DFT (r2SCAN) run on tetragonal Th₂Fe₃Pd₁₅(001) slab [P4/mmm], terminated at a different atomic plane finished: surface formation energy = 1.8 J/m²
DFT (r2SCAN) run on monoclinic GeTcO₄(120) slab [P2/c] finished: surface formation energy = 1.7 J/m²
DFT (r2SCAN) run on cubic Nb₆WBi(201) slab [Pm-3] finished: surface formation energy = 2.2 J/m²
DFT (r2SCAN) run on LiAgF4 [C2/m], (11-1) surface finished: surface formation energy = 0.2 J/m²
DFT-PBEsol run on Zr8CoNi5Pd3Pb8 [R3m], (01-15) surface finished: surface formation energy = 1.8 J/m²
DFT (r2SCAN) run on MgZrCu4 [F-43m], (311) surface finished: surface formation energy = 1.7 J/m²
DFT (r2SCAN) run on tetragonal CuAl₂PN₄(103) slab [I-42m] finished: surface formation energy = 2.4 J/m²
DFT (r2SCAN) run on tetragonal Cs₄Sb₂I₃Cl₉(201) slab [P4mm] (remark: may be polar) finished: surface formation energy = 0.1 J/m²
DFT (r2SCAN) run on La5Rh3Se2 [P-3m1], (10-14) surface finished: surface formation energy = 0.8 J/m²
r2SCAN+rVV10 run on Mn4SnTe2 [I4/mmm], (001) surface finished: surface formation energy = 0.1 J/m²
DFT (r2SCAN) run on MgScZrN3 [R3m], (11-20) surface finished: surface formation energy = 2.2 J/m²
DFT (r2SCAN) run on tetragonal WRe₃(111) slab [P4₂/mmc] finished: surface formation energy = 3.4 J/m²
r2SCAN+rVV10 run on CaAuAs [P63/mmc], (10-11) surface finished: surface formation energy = 0.9 J/m²
DFT (r2SCAN) run on monoclinic K₂Se₂O₇(010) slab [C2/c] finished: surface formation energy = 0.2 J/m²
DFT (r2SCAN) run on orthorhombic Cr₆PdGa₄(111) slab [Cmc2₁] finished: surface formation energy = 1.6 J/m²
DFT (r2SCAN) run on TaNb7Mn16Sn8 [Pmm2], (001) surface finished: surface formation energy = 1.3 J/m²